Compound, Space group, System, Theory, Remark, ⁷⁵As isotropic hyperfine coupling constant a_iso [MHz], "b(⁷⁵As) (anisotropic hf term, A∥ = a + 2b) [MHz]"
zinc blende GaAs, "F4̄3m, cubic", "W at an interstitial site (Wᵢ), charge +3, spin 3/2, about Td symmetry, nucleus: As with 4 Ga at 2.51 to 2.53 Å and 1 W at 2.81 Å, 2.81 Å from the atom with the most spin, mean of 6 alike", DD-PBE0 on HSE06 geometries, the isotropic part lacks core polarization, 1.05, 11.9